Calculated properties

Compound; Space group; System; observed; Functional; Remark; Enthalpy of formation [eV per atom]
Ti4Hf2Ir4Co2AlGa3; Fmm2; -; -; PET-OMat-S (machine-learned potential); -; -0.6
Zn5CdB2P2O14; P1; -; -; PBEsol; -; -2.0
Y2Cr3Al; R-3m; -; -; PET-OMat-S (machine-learned potential); -; 0.1
YSc3In4N8; R3m; -; -; SCAN+rVV10; doubtful: it includes the strain energy of another functional's geometry; -1.1
Sr2Ag2Ga; C2/c; -; -; r²SCAN+rVV10; -; -0.3
Cd2SnGeAs4; I-42m; -; -; PET-OMat-S (machine-learned potential); -; -0.1
KTlCu2Cl4; I222; -; -; PET-OMat-S (machine-learned potential); -; -1.1
Cr2TaNbF12; I4/mmm; -; -; PBEsol; -; -2.6
SrCa2Cu9; C2/m; -; -; optB88-vdW; doubtful: it includes the strain energy of another functional's geometry; -0.2
TaNb2Ge2; P4/mbm; -; -; r2SCAN; -; -0.5
RhPtNiGa; F-43m; -; -; PET-OMat-S (machine-learned potential); -; -0.4
In8Te2Se3S3; Cm; sheet, 1 layer; -; SevenNet-l3i5+D3(BJ) (machine-learned potential); -; -0.4
Hf3VS4Se4; Pm; sheet, 1 layer; -; r2SCAN; doubtful: it includes the strain energy of another functional's geometry; -1.5
Mo4TeS7; R3m; -; -; rev-vdW-DF2; -; -0.9
NaN3; R-3m; -; formation enthalpy = 21.7 kJ/mol (298.15 K); PBEsol; -; -0.2
ZrAu; P4/nmm; -; -; LDA; doubtful: it includes the strain energy of another functional's geometry; -0.6
Ba2CaNi3Sn3Ge6; Fmm2; -; -; r2SCAN; -; -0.4
LuSc3H4O4Se4; Cm; -; -; MACE-MPA-0+D3(BJ) (machine-learned potential); -; -2.0
Sc7AlN8; R-3m; -; -; HSE06; -; -2.0
BaMgCu; P-62m; -; -; PET-OMAD-S (machine-learned potential); -; 0.0
Pt2AgZn2; P4/mbm; -; -; r2SCAN; -; -0.4
YSc2Hf3Ir6; Immm; -; -; MACE-MPA-0 (machine-learned potential); -; -0.9
Mn4Pt2CuAg; C222; -; -; SOGGA11; not the ground state; -0.1
MgCd3Zn2Te4S2; Cm; -; -; LDA; doubtful: it includes the strain energy of another functional's geometry; -0.5
La4Cs4SeS3Te4; R3m; -; -; r2SCAN; -; -2.0
Si4CSn3; Cm; -; -; HSE06; -; 0.4
Na3Bi3ZrS8; R-3m; -; -; MACE-MPA-0 (machine-learned potential); -; -0.9
PdCrO4; I41md; -; -; optB88-vdW; doubtful: it includes the strain energy of another functional's geometry; -1.4
Ag4Cu5; C2/m; -; -; PET-OMat-S (machine-learned potential); -; 0.1
La4Zn3Ga; R-3m; -; -; rVV10; doubtful: it includes the strain energy of another functional's geometry; -0.4
BaCu2Sb2; P4/nmm; -; -; PBEsol; -; -0.5
Y5AuCu4; P4/mmm; -; -; PBEsol; -; -0.4